First-principles data

EV93 gives a Co-on-Cu substitution in Ag2 Al1 Cu1 Se4 (space group No. 82) (on 1 of 4 sublattice sites) an average DOS within approximately ±0.4 eV of the Fermi level of 0.594 states/eV per atom, a spin polarization around the Fermi energy of 6.15 % and a largest local spin magnetic moment μ_spin of 1.827 μ_B.

optPBE-vdW predicts that a neutral vacancy on the Al sublattice in Al1 B1 Ga1 N3 (space group No. 9) (36-atom supercell, elemental reference states) (remark: doubtful: it includes the strain energy of another functional's geometry) has a defect formation enthalpy ΔHf of 8.07 eV.